DFT results

Formula, Symmetry, System, Method, Surface energy per unit area [J m⁻²]
orthorhombic PtLuSi, #62, (100) slab, r2SCAN, 1.78